First-principles data

tetragonal intermetallic Ti2RuCu (P4mm) by r2SCAN+D3(BJ) -> density of states within about 0.2 eV of the Fermi level 0.863 states/eV per atom, mean Fermi velocity 2.869 10⁵ m/s
B2 LuIr (Pm-3m) by DFT (PBEsol) (remark: doubtful: the k-mesh, or the interpolation on it, may be too coarse) -> density of states within about 0.2 eV of the Fermi level 0.200 states/eV per atom, mean Fermi velocity 2.328 10⁵ m/s
AgCu2Sn (P-6m2) by rev-vdW-DF2 -> density of states within about 0.2 eV of the Fermi level 0.424 states/eV per atom, mean Fermi velocity 9.168 10⁵ m/s
HfC (Fm-3m), on the lattice of TaC by DFT (PBE) -> density of states within about 0.2 eV of the Fermi level 0.133 states/eV per atom
tetragonal ordered TaGe0.5Si1.5 (P4mm), at the lattice parameters of W2GeSi3 by DFT (PBE) -> density of states within about 0.2 eV of the Fermi level 0.265 states/eV per atom
MoSi2-type Ti2Pd by DFT (PBEsol) -> density of states within about 0.2 eV of the Fermi level 0.620 states/eV per atom, mean Fermi velocity 4.230 10⁵ m/s, Drude plasma energy (mean over directions) 4.522 eV, Drude plasma energy (in the basal plane) 4.756 eV, Drude plasma energy (along c) 4.013 eV, resistivity times mean free path, ρλ (mean over directions) 11.18 10⁻¹⁶ Ω m²
orthorhombic ordered Zr0.25Hf0.75C (Pmmm) by MS2 -> density of states within about 0.2 eV of the Fermi level 0.133 states/eV per atom
trigonal strontium aluminum silicide (SrAl2Si2) (P-3m1) by DFT (PBEsol) -> density of states within about 0.2 eV of the Fermi level 0.150 states/eV per atom, Drude plasma energy (mean over directions) 2.075 eV, Drude plasma energy (along c) 1.398 eV, resistivity times mean free path, ρλ (mean over directions) 58.17 10⁻¹⁶ Ω m², resistivity times mean free path, ρλ (in the basal plane) 48.08 10⁻¹⁶ Ω m², resistivity times mean free path, ρλ (along c) 100.3 10⁻¹⁶ Ω m²
TiNbMoRu (F-43m) by DFT (PBEsol) -> density of states within about 0.2 eV of the Fermi level 0.752 states/eV per atom, mean Fermi velocity 4.041 10⁵ m/s, shear modulus (Hill average) 98.05 GPa, Young's modulus (Hill average) 257.4 GPa, elastic constant C11 409.9 GPa, elastic constant C12 138.7 GPa
rhombohedral zirconium vanadium carbide (ZrVC2) (R3m) by DFT-LDA -> density of states within about 0.2 eV of the Fermi level 0.647 states/eV per atom, mean Fermi velocity 2.518 10⁵ m/s
hexagonal titanium diboride by r2SCAN meta-GGA -> density of states within about 0.2 eV of the Fermi level 0.124 states/eV per atom, resistivity times mean free path, ρλ (mean over directions) 23.20 10⁻¹⁶ Ω m², resistivity times mean free path, ρλ (in the basal plane) 21.36 10⁻¹⁶ Ω m², resistivity times mean free path, ρλ (along c) 28.04 10⁻¹⁶ Ω m²
WSiC2 (R3m) by DFT (PBEsol) -> density of states within about 0.2 eV of the Fermi level 0.395 states/eV per atom, mean Fermi velocity 3.445 10⁵ m/s, shear modulus (Hill average) 114.8 GPa, Young's modulus (Hill average) 295.9 GPa, elastic constant C11 429.6 GPa, elastic constant C12 139.5 GPa
B2 MgAg (Pm-3m) by optB86b-vdW -> density of states within about 0.2 eV of the Fermi level 0.282 states/eV per atom, mean Fermi velocity 12.71 10⁵ m/s, Drude plasma energy (mean over directions) 8.491 eV, resistivity times mean free path, ρλ (mean over directions) 9.160 10⁻¹⁶ Ω m²
titanium(III) nitride, at 1.5 gigapascals by DFT (PBE) -> density of states within about 0.2 eV of the Fermi level 0.405 states/eV per atom, mean Fermi velocity 7.270 10⁵ m/s, Drude plasma energy (mean over directions) 7.908 eV, resistivity times mean free path, ρλ (mean over directions) 5.941 10⁻¹⁶ Ω m² [experiment: TiN (Fm-3m) at ambient pressure: plasma energy = 7 eV]
α-elemental tin, (001) plane strained biaxially by +3%, remaining dimensions unchanged by PBE+SOC -> density of states within about 0.2 eV of the Fermi level 0.094 states/eV per atom
B2 AuZn (Pm-3m) by r2SCAN meta-GGA -> density of states within about 0.2 eV of the Fermi level 0.222 states/eV per atom, mean Fermi velocity 15.91 10⁵ m/s, Drude plasma energy (mean over directions) 9.729 eV, resistivity times mean free path, ρλ (mean over directions) 8.199 10⁻¹⁶ Ω m²